## (101) surface of α-cristobalite SiO2 bearing 2.4 trimethylsiloxy and 2.4 OH groups per square nanometer, C atom (bonded to 3 H and In; one of 3 alike) of intact adsorbed InMe3, adsorption density 0.61 nm⁻²
HSE06 ΔSCF on r²SCAN+rVV10 geometries results
remark: its lab check passed, but had no case like this; one of several forms of this termination
core-level C 1s binding energy (from the vacuum level of the adsorbate-free surface, calibrated to one measured line): 287.92 eV

## uncovered (110) face of molybdenum, C atom (bonded to 2 H, C and I) of intact adsorbed EtI, adsorption density 0.89 nm⁻²
r²SCAN ΔSCF on r²SCAN+rVV10 geometries results
remark: its lab check passed, but had no case like this; at best metastable, as a reacted form is lower
core-level C 1s binding energy (from the Fermi level, calibrated to one measured line): 283.75 eV

## pristine (0001) facet of α-phase Al2O3, C atom (bonded to 3 H and C; one of 2 alike) of intact adsorbed AlMe2(OiPr), adsorption density 0.73 nm⁻²
PBEsol ΔSCF on r²SCAN+rVV10 geometries results
remark: its lab check passed, but had no case like this; at best metastable, as a reacted form is lower
core-level C 1s binding energy (from the vacuum level of the adsorbate-free surface, calibrated to one measured line): 290.02 eV

## amorphous InGaZnO4 with 6.9 OH per nm², C atom (in CH3Al; bonded to 3 H and Al) of the adsorbed product of the step O-H* + O-AlMe2* → (O)2AlMe* + CH4 (earlier: AlMe3 monomer binds at O-H and loses Me as CH4), coverage 0.86 per nm²
r²SCAN ΔSCF on r²SCAN+rVV10 geometries results
remark: its lab check passed, but had no case like this; one small patch, and a learned potential made the glass; the surface is metastable, as it has a lower form; the product may have lower forms
core-level C 1s binding energy (from the vacuum level of the adsorbate-free surface, calibrated to one measured line): 287.87 eV

## Si(100)-(2×1), with one F on each dimer atom, C atom (in C5H13AlO; bonded to H, O and 2 C) of reacted AlMe2(OiPr) (turned into C5H13AlFO (with F from the slab, on Si)), coverage 0.85 per nm²
r²SCAN ΔSCF on r²SCAN+rVV10 geometries results
remark: its lab check passed, but had no case like this; other products may be lower; less sure, as electrons probably drifted into a level that the hole pulls down
core-level C 1s binding energy (from the vacuum level of the adsorbate-free surface, calibrated to one measured line): 292.84 eV

## β-Si3N4(0001) (6.0 NH2/nm², 6.0 NH/nm²), C atom (bonded to 3 H and C; one of 3 alike) of intact adsorbed AlEt3, adsorption density 0.67 nm⁻²
PBEsol ΔSCF on r²SCAN+rVV10 geometries results
remark: its lab check passed, but had no case like this
core-level C 1s binding energy (from the vacuum level of the adsorbate-free surface, calibrated to one measured line): 288.29 eV

## clean (001)-oriented monoclinic HfO2 surface, C atom (in C2H5S; bonded to 3 H and C) of reacted EtSH (split into C2H5S (on Hf) and H (on O)), adsorption density 0.95 nm⁻²
PBEsol ΔSCF on r²SCAN+rVV10 geometries results
remark: its lab check passed, but had no case like this; the surface is metastable, as it has a lower form; other products may be lower
core-level C 1s binding energy (from the vacuum level of the adsorbate-free surface, calibrated to one measured line): 290.18 eV

## bare monoclinic ZrO2(-111), C atom (bonded to H, 2 C and Hf; one of 5 alike) of intact adsorbed HfCp(NMe2)3, coverage 0.75 per nm²
PBEsol ΔSCF on r²SCAN+rVV10 geometries results
remark: its lab check passed, but had no case like this
core-level C 1s binding energy (from the vacuum level of the adsorbate-free surface, calibrated to one measured line): 289.59 eV

## bare Ta(110), C atom (in C2H5S; bonded to 3 H and C) of reacted EtSH (split into C2H5S (on Ta) and H (on Ta)), coverage 0.81 per nm²
r²SCAN ΔSCF on r²SCAN+rVV10 geometries results
remark: its lab check passed, but had no case like this; other products may be lower
core-level C 1s binding energy (from the Fermi level, calibrated to one measured line): 285.13 eV

## Si0.5Ge0.5(100)-(2×1) slab whose dimer atoms each carry one H, C atom (in C5H3F6O2; bonded to H and 2 C) of reacted hexafluoroacetylacetone (enol) (turned into C5H3F6O2 (with H from the slab, on Si)), adsorption density 0.82 nm⁻²
PBEsol ΔSCF on r²SCAN+rVV10 geometries results
remark: its lab check passed, but had no case like this; one random arrangement of the alloy; other products may be lower
core-level C 1s binding energy (from the vacuum level of the adsorbate-free surface, calibrated to one measured line): 289.49 eV

## Ru(0001), with a quarter layer of O in hcp hollows (2×2), C atom (bonded to 3 H and Al, and to Ru of the surface) of intact adsorbed AlMe3, coverage 0.99 per nm²
PBEsol ΔSCF on r²SCAN+rVV10 geometries results
remark: its lab check passed, but had no case like this; partly dissociated, with a bond stretched by over 18%; at best metastable, as a reacted form is lower
core-level C 1s binding energy (from the Fermi level, calibrated to one measured line): 283.61 eV

## uncovered (111) face of rhodium, C atom (bonded to 3 H and C; 6.5 Å above the adsorbate-free surface's top heavy atom) of intact adsorbed Si(OEt)4, adsorption density 1.01 nm⁻²
r²SCAN ΔSCF on r²SCAN+rVV10 geometries results
remark: its lab check passed, but had no case like this; the hole is probably overscreened in this small cell; a charge-transfer final state, so the main line may lie higher
core-level C 1s binding energy (from the Fermi level, calibrated to one measured line): 286.69 eV

## bare W(110), C atom (in C5MoO5; bonded to O and Mo, and to 3 W of the surface; one of 2 alike) of reacted Mo(CO)6 (split into C5MoO5 (on W) and CO (on W)), coverage 0.88 per nm²
r²SCAN ΔSCF on r²SCAN+rVV10 geometries results
remark: its lab check passed, but had no case like this; other products may be lower
core-level C 1s binding energy (from the Fermi level, calibrated to one measured line): 284.37 eV

## clean NiAl(110) surface, C atom (in C5CrO5; bonded to O and Cr; one of 4 alike) of reacted Cr(CO)6 (split into C5CrO5 (on Al and Ni) and CO (on Ni)), adsorption density 1.08 nm⁻²
r²SCAN ΔSCF on r²SCAN+rVV10 geometries results
remark: its lab check passed, but had no case like this; other products may be lower
core-level C 1s binding energy (from the Fermi level, calibrated to one measured line): 285.71 eV

## bare Ir(111), C atom (in C3H9Si; bonded to 3 H and Si; one of 3 alike) of the adsorbed product of the step SiHMe3 → SiMe3* + H*, coverage 0.98 per nm²
PBEsol ΔSCF on r²SCAN+rVV10 geometries results
remark: its lab check passed, but had no case like this; the product may have lower forms
core-level C 1s binding energy (from the Fermi level, calibrated to one measured line): 282.89 eV